Q: What does HSE06 give for the vacancy-carbon pair (V_N–C_N) in c-BN (charge -1, spin 1/2, about Cs symmetry, nucleus: B with 4 N at 1.55 to 1.56 Å, 2.52 Å from the atom with the most spin, mean of 2 alike) (remark: in a test radical the isotropic part was over 25% off the all-electron value)?
A: The isotropic ¹¹B hyperfine coupling a is 11.0 MHz and the axial ¹¹B hyperfine coupling b (A∥ = a + 2b) is 1.25 MHz.

Q: What does r2SCAN on HSE06 geometries give for the nitrogen-boron pair (N_C–B_C) in diamond (C) (charge -1, spin 1/2, about Cs symmetry, nucleus: B with 1 N at 1.52 Å and 3 C at 1.57 to 1.59 Å, part of the defect, 2.73 Å from the atom with the most spin) (remark: in a test radical the isotropic part was over 25% off the all-electron value)?
A: The isotropic ¹¹B hyperfine coupling a is -3.11 MHz and the axial ¹¹B hyperfine coupling b (A∥ = a + 2b) is 1.35 MHz.

Q: What does HSE06 give for B on Ga's site next to a vacancy of Ga in zinc-blende GaAs (F-43m) (charge -1, spin 1, about Cs symmetry, nucleus: B with 4 As at 2.12 to 2.16 Å, part of the defect, 2.12 Å from the atom with the most spin) (remark: in a test radical the isotropic part was over 25% off the all-electron value)?
A: The isotropic ¹¹B hyperfine coupling a is -3.41 MHz and the axial ¹¹B hyperfine coupling b (A∥ = a + 2b) is 0.63 MHz.

Q: What does DD-PBE0 on HSE06 geometries give for the gallium-boron pair (Ga_Mg–B_Mg) in MgO (charge +1, spin 1/2, about Cs symmetry, nucleus: B with 3 O at 1.53 Å and 3 Mg at 2.53 Å, part of the defect and with the most spin) (remark: this charge is never the stable one)?
A: The isotropic ¹¹B hyperfine coupling a is 659 MHz, the axial ¹¹B hyperfine coupling b (A∥ = a + 2b) is 39.0 MHz, the quadrupole coupling eQVzz/h of ¹¹B is -1.56 MHz and the net spin on the atom (in its Voronoi cell) is 0.672 electrons.